- IGZO (space group P2/m, no. 10), complex of an Al-for-Ga substitution and a Zn-site vacancy, ordered cations, spin moment of 1 μB in the -1 charge state and 0 μB in the -2 charge state: DD-r2SCAN + one-dimensional multiphonon theory with HSE06 coupling (remark: one charge is never the lowest (negative U); the carrier changes its orbital on the way; such values missed their lab check badly, and real capture can be far faster) electron trapping cross-section at 300 K, direct multiphonon mechanism, trap charge -1 before capture 1.7e-19 cm²
- rutile tin dioxide (space group P42/mnm, no. 136), Ni-for-Sn substitution, total magnetic moment 3 μB for q = -1 and 2 μB for q = -2: DD-r2SCAN + one-dimensional multiphonon theory with HSE06 coupling (remark: the spin is unsure; other routes probably dominate; such values missed their lab check badly, and real capture can be far faster) electron trapping cross-section at 300 K, direct multiphonon mechanism, trap charge -1 before capture 2.2e-22 cm², direct multiphonon hole capture cross-section at 300 K, charge state -2 9e-20 cm²
- beta-silicon nitride, complex of a Mg-for-Si substitution and a H interstitial, spin-polarized, total moment 1 μB at charge state 0 and 0 μB at charge state -1, not the lowest-energy structure but a metastable one at charge state 0: r2SCAN + one-dimensional multiphonon theory with HSE06 coupling (remark: depends on the cell's size; near or past the s-wave limit, so it only shows fast capture; such values missed their lab check badly, and real capture can be far faster) direct multiphonon hole capture cross-section at 300 K, charge state -1 5e-13 cm²
- monoclinic hafnium oxide (space group P21/c, no. 14), complex of a Ti-for-Hf substitution and a Li interstitial, total magnetic moment 0 μB for q = +1 and 1 μB for q = 0: DD-r2SCAN + one-dimensional multiphonon theory with HSE06 coupling (remark: from an extrapolated curve; other routes probably dominate; depends on where the coupling is taken; such values missed their lab check badly, and real capture can be far faster) electron trapping cross-section at 300 K, direct multiphonon mechanism, trap charge +1 before capture 9.1e-20 cm²
- α-alumina (space group R-3c, no. 167), complex of a C-for-Al substitution and an O-site vacancy, total magnetic moment 1 μB for q = +2 and 0 μB for q = +1: HISS + one-dimensional multiphonon theory with HSE06 coupling (remark: one charge is never the lowest (negative U); a lower electronic state was found; one vibration describes it poorly; other routes probably dominate; depends on where the coupling is taken; such values missed their lab check badly, and real capture can be far faster) electron trapping cross-section at 300 K, direct multiphonon mechanism, trap charge +2 before capture 2.5e-22 cm²
- bixbyite yttrium oxide, H interstitial, spin-polarized, total moment 1 μB at charge state 0 and 0 μB at charge state -1, not the lowest-energy structure but a metastable one at charge state 0: HSE06 + one-dimensional multiphonon theory (remark: one charge is never the lowest (negative U); the host also self-traps holes; from an extrapolated curve; near or past the s-wave limit, so it only shows fast capture; such values missed their lab check badly, and real capture can be far faster) direct multiphonon hole capture cross-section at 300 K, charge state -1 1.5e-14 cm², direct multiphonon hole capture cross-section at 150 K, charge state -1 1.9e-14 cm², direct multiphonon hole capture cross-section at 450 K, charge state -1 1.5e-14 cm², C_p (300 K, direct multiphonon capture, defect charge q = -1 before capture) 1.1e-07 cm³/s, activation energy of the hole capture cross section near 300 K for charge state -1 0.00 eV
- wurtzite zinc oxide, complex of a S-for-O substitution and an O-site vacancy, total magnetic moment 1 μB for q = +1 and 0 μB for q = 0: DD-r2SCAN + one-dimensional multiphonon theory with HSE06 coupling (remark: one charge is never the lowest (negative U); near or past the s-wave limit, so it only shows fast capture; such values missed their lab check badly, and real capture can be far faster) electron trapping cross-section at 300 K, direct multiphonon mechanism, trap charge +1 before capture 1.6e-12 cm²
- tetragonal SrTiO3 (space group I4/mcm), Hg on Ti's site, net spin 1 μB at charge +1 and 0 μB at charge 0, in a metastable form at charge +1: HSE06 + one-dimensional multiphonon theory (remark: one charge is never the lowest (negative U); depends on the cell's size; may include a distortion of the host itself; other routes probably dominate; such values missed their lab check badly, and real capture can be far faster) electron trapping cross-section at 300 K, direct multiphonon mechanism, trap charge +1 before capture 1.3e-18 cm², electron trapping cross-section at 150 K, direct multiphonon mechanism, trap charge +1 before capture 3.8e-19 cm², electron trapping cross-section at 450 K, direct multiphonon mechanism, trap charge +1 before capture 4.2e-18 cm², electron capture coefficient C_n at 300 K by direct multiphonon capture, initial charge state +1 1.4e-11 cm³/s, apparent activation energy for thermally activated electron capture, from σ_n(T) near 300 K, capture at charge +1 0.07 eV
- bixbyite indium oxide, Co-for-In substitution, In site with O coordination number 6 and average bond distance 2.18 Å, supercell moment 4 μB for charge 0, 3 μB for charge -1: HSE06 + one-dimensional multiphonon theory (remark: the carrier changes its orbital on the way; a real capture probably passes through an excited state; the host also self-traps holes; from an extrapolated curve; other routes probably dominate; such values missed their lab check badly, and real capture can be far faster) direct multiphonon hole capture cross-section at 300 K, charge state -1 1.1e-16 cm², direct multiphonon hole capture cross-section at 150 K, charge state -1 5.1e-17 cm², direct multiphonon hole capture cross-section at 450 K, charge state -1 3.7e-16 cm², C_p (300 K, direct multiphonon capture, defect charge q = -1 before capture) 5.9e-10 cm³/s, activation energy of the hole capture cross section near 300 K for charge state -1 0.06 eV
- 4H-silicon carbide (space group P63mc, no. 186), complex of a F-for-C substitution and a C-site vacancy, on two quasi-cubic C lattice sites, total spin moment 0 μB in the +3 charge state and 1 μB in the +2 charge state, a metastable rather than ground state in the +3 charge state: DD-r2SCAN + one-dimensional multiphonon theory with HSE06 coupling (remark: the repulsion is overstated; such values missed their lab check badly, and real capture can be far faster) direct multiphonon hole capture cross-section at 300 K, charge state +2 7e-21 cm²
- rutile GeO2 (space group P42/mnm), Co on Ge's site, net spin 1 μB at charge 0 and 0 μB at charge -1: HSE06 + one-dimensional multiphonon theory (remark: other routes probably dominate; depends on where the coupling is taken; such values missed their lab check badly, and real capture can be far faster) direct multiphonon hole capture cross-section at 300 K, charge state -1 6.9e-15 cm², direct multiphonon hole capture cross-section at 150 K, charge state -1 1.2e-14 cm², direct multiphonon hole capture cross-section at 450 K, charge state -1 5.4e-15 cm², C_p (300 K, direct multiphonon capture, defect charge q = -1 before capture) 7.1e-08 cm³/s, activation energy of the hole capture cross section near 300 K for charge state -1 -0.02 eV
- cubic boron arsenide, As-on-B antisite, total magnetic moment 1 μB for q = +1 and 0 μB for q = 0: r2SCAN + one-dimensional multiphonon theory with HSE06 coupling (remark: from an extrapolated curve; other routes probably dominate; such values missed their lab check badly, and real capture can be far faster) electron trapping cross-section at 300 K, direct multiphonon mechanism, trap charge +1 before capture 7.7e-21 cm²